* β-Si₃N₄ (0001) facet functionalized with NH₂ at 6.0/nm² and NH at 6.0/nm², O atom (in a molecule with no bond to the surface; bonded to H and C; accepting an H bond from N, donating an H bond to N) of intact adsorbed tBuCOOH, 0.67 nm⁻² coverage: r²SCAN on r²SCAN+rVV10 geometries ground-state Bader charge of O -1.25 e, q_Bader(O) with the core hole (hole charge included) -0.73 e, extra electrons in the adsorbate's Bader volumes with the core hole relative to the ground state (overestimate of charge transfer) 0.15
* hydroxylated hexagonal La2O3(0001), with 10.0 OH per nm², surface O atom (bonded to 2 La, and to Ti of the adsorbate; 0.1 Å below the adsorbate-free surface's top heavy atom) beside the adsorbed product of the step O-H* + Ti(NMe2)4 → O-Ti(NMe2)3* + HNMe2, coverage 0.83 per nm²: r²SCAN on r²SCAN+rVV10 geometries (remark: one of several forms of this termination; the surface is metastable, as it has a lower form; the product may have lower forms) ground-state Bader charge of O -1.21 e
* amorphous SiO₂ surface with OH at an areal density of 4.1 nm⁻², surface O atom (bonded to Si, and to V of the adsorbate; accepting an H bond from O; 0.6 Å below the adsorbate-free surface's top heavy atom; one of 2 alike) beside the adsorbed product of the step O-H* + O-VO(OiPr)2* → (O)2VO(OiPr)* + iPrOH (earlier: VO(OiPr)3 binds at O-H and loses OiPr as iPrOH), 0.69 nm⁻² coverage: r²SCAN on r²SCAN+rVV10 geometries (remark: one small patch, and a learned potential made the glass; the surface is metastable, as it has a lower form; the product may have lower forms) ground-state Bader charge of O -1.36 e, q_Bader(O) with the core hole (hole charge included) -0.81 e
* baddeleyite-type HfO₂, Sr–F complex (Sr_Hf–Fᵢ), q = -3: r2SCAN q_Bader(O) for one atom 3.0 Å from the defect center (lower of 2 distinct values at this distance) -1.36 e, net Bader charge of one oxygen atom located 3.0 Å from the center of the defect, for the higher-valued of 2 kinds of site there -1.30 e, net atomic charge from Bader analysis for one O atom 3.2 Å from the center of the defect -1.35 e, net atomic charge from Bader analysis for one Hf atom 3.2 Å from the center of the defect 2.66 e, net atomic charge from Bader analysis for one O atom 3.3 Å from the center of the defect -1.34 e, net atomic charge from Bader analysis for one O atom 3.4 Å from the center of the defect -1.33 e
* α-Al₂O₃, Hf–La complex (HfAl–LaAl), q = +1: r2SCAN average partial charge from Bader analysis of 3 oxygen atoms 1.6 Å away from the defect center -1.52 e, average partial charge from Bader analysis of 3 oxygen atoms 2.8 Å away from the defect center -1.57 e, average partial charge from Bader analysis of 2 aluminum atoms 3.1 Å away from the defect center 2.51 e, average partial charge from Bader analysis of 3 oxygen atoms 3.1 Å away from the defect center -1.55 e, average partial charge from Bader analysis of 3 oxygen atoms 4.2 Å away from the defect center -1.66 e, average partial charge from Bader analysis of 2 oxygen atoms 5.7 Å away from the defect center -1.68 e
* F-covered anatase TiO₂(101) surface with 5.2 nm⁻² terminal and 5.2 nm⁻² bridging F, O atom (bonded to H and C, and to Ti of the surface; donating an H bond to F) of intact adsorbed MeOH, 0.86 nm⁻² coverage: r²SCAN on r²SCAN+rVV10 geometries ground-state Bader charge of O -1.18 e, q_Bader(O) with the core hole (hole charge included) -0.75 e, extra electrons in the adsorbate's Bader volumes with the core hole relative to the ground state (overestimate of charge transfer) 0.21
* (OH + H)/Si₀.₅Ge₀.₅(100) (Si–OH and Ge–H on each dimer, alternate sides of the row), surface O atom (bonded to Si, and to Ti of the adsorbate; level with the adsorbate-free surface's top heavy atom) beside the adsorbed product of the step O-H* + TiCl4 → O-TiCl3* + HCl, 0.82 nm⁻² coverage: r²SCAN on r²SCAN+rVV10 geometries (remark: one random arrangement of the alloy; the product may have lower forms; less sure, as electrons probably drifted into a level that the hole pulls down) q_Bader(O) with the core hole (hole charge included) -0.83 e
* (2×1)-reconstructed Si(100) surface with one Si–OH and one Si–H per dimer, all Si–OH on the same side of the row, O atom (in a molecule with no bond to the surface; bonded to C; accepting an H bond from O) of intact adsorbed EtCOOH, 0.85 nm⁻² coverage: r²SCAN on r²SCAN+rVV10 geometries (remark: the surface is metastable, as it has a lower form; at best metastable, as a reacted form is lower) ground-state Bader charge of O -1.25 e, q_Bader(O) with the core hole (hole charge included) -0.71 e, extra electrons in the adsorbate's Bader volumes with the core hole relative to the ground state (overestimate of charge transfer) 0.10
* hafnium zirconium oxide (HfZrO₄) in #7, La–H complex (La_Zr–Hᵢ), ferroelectric orthorhombic phase with alternating (001) planes of Hf and Zr, q = -2: r2SCAN net atomic charge from Bader analysis for one O atom 2.0 Å from the center of the defect -1.32 e, net atomic charge from Bader analysis for one O atom 2.1 Å from the center of the defect -1.30 e, average partial charge from Bader analysis of 2 oxygen atoms 2.4 Å away from the defect center -1.32 e, net atomic charge from Bader analysis for one Zr atom 2.6 Å from the center of the defect 2.61 e, net atomic charge from Bader analysis for one Hf atom 2.6 Å from the center of the defect 2.59 e, net atomic charge from Bader analysis for one O atom 2.9 Å from the center of the defect -1.33 e
* β-Ga₂O₃, Hf–Li complex (HfGa–LiGa), q = -1, 6-fold coordinated Ga site, host Ga–O bond lengths 1.94–2.07 Å: r2SCAN net atomic charge from Bader analysis for one O atom 1.3 Å from the center of the defect -1.28 e, net atomic charge from Bader analysis for one O atom 1.6 Å from the center of the defect -1.32 e, net atomic charge from Bader analysis for one O atom 2.4 Å from the center of the defect -1.30 e, net atomic charge from Bader analysis for one O atom 2.5 Å from the center of the defect -1.31 e, net atomic charge from Bader analysis for one O atom 2.6 Å from the center of the defect -1.32 e, net atomic charge from Bader analysis for one O atom 2.7 Å from the center of the defect -1.34 e
* amorphous Ta2O5 with 4.7 OH per nm², surface O atom (bonded to H and Ta, and to Hf of the adsorbate; donating an H bond to O; 1.1 Å below the adsorbate-free surface's top heavy atom) beside the adsorbed product of the step O-Hf(NEtMe)3* + H2O → O-Hf(NEtMe)2(OH)* + HNEtMe (earlier: Hf(NEtMe)4 binds at O-H and loses NEtMe as HNEtMe), coverage 0.79 per nm²: r²SCAN on r²SCAN+rVV10 geometries (remark: one small patch, and a learned potential made the glass; the surface is metastable, as it has a lower form; the product may have lower forms) ground-state Bader charge of O -1.32 e, q_Bader(O) with the core hole (hole charge included) -0.99 e
* sinoite (Si₂N₂O), substitutional Ge impurity at the Si site (GeSi), q = -2: r2SCAN (remark: metastable, as the same atoms form a lower defect) net atomic charge from Bader analysis for one O atom 1.7 Å from the center of the defect -1.50 e, average partial charge from Bader analysis of 2 nitrogen atoms 1.8 Å away from the defect center -2.16 e, net atomic charge from Bader analysis for one N atom 2.5 Å from the center of the defect -2.23 e, net atomic charge from Bader analysis for one Si atom 2.8 Å from the center of the defect 3.14 e, net atomic charge from Bader analysis for one Si atom 2.9 Å from the center of the defect 3.14 e, net atomic charge from Bader analysis for one Si atom 3.0 Å from the center of the defect 3.13 e
* clean (100) surface of TiN, O atom (in C4H10O3P; bonded to H and P) of reacted BuPO3H2 (split into C4H10O3P (on Ti) and H (on Ti)), 0.56 nm⁻² coverage: r²SCAN on r²SCAN+rVV10 geometries (remark: other products may be lower; the hole is probably overscreened in this small cell) q_Bader(O) with the core hole (hole charge included) -0.86 e, extra electrons in the adsorbate's Bader volumes with the core hole relative to the ground state (overestimate of charge transfer) 0.38
* (111) facet of In₂O₃ in the bixbyite structure, hydroxylated to 3.4 bridging OH per nm², surface O atom (bonded to In, and to W of the adsorbate; 0.6 Å above the adsorbate-free surface's top heavy atom) beside the adsorbed product of the step O-H* + WF6 → O-WF5* + HF, 0.56 nm⁻² coverage: r²SCAN on r²SCAN+rVV10 geometries (remark: the product may have lower forms; less sure, as electrons probably drifted into a level that the hole pulls down) q_Bader(O) with the core hole (hole charge included) -0.63 e
* rhombohedral LaAlO3 in R-3c, N on O's site next to a vacancy of Al, charge +2, atom: O with 1 N at 1.28 Å and 4 La at 2.67 to 3.00 Å, 1.3 Å from the defect: r2SCAN ground-state Bader charge of O -0.74 e, shift in the QTAIM atomic charge of O from its value in the defect-free crystal 0.81 e
* bare, unpassivated (1̄11) surface of the monoclinic polymorph of ZrO₂, O atom (in C4H9O; bonded to C, and to Zr of the surface; accepting an H bond from O) of reacted tBuOH (split into C4H9O (on Zr) and H (on O)), 0.75 nm⁻² coverage: r²SCAN on r²SCAN+rVV10 geometries (remark: other products may be lower) ground-state Bader charge of O -1.23 e, q_Bader(O) with the core hole (hole charge included) -0.73 e, extra electrons in the adsorbate's Bader volumes with the core hole relative to the ground state (overestimate of charge transfer) 0.29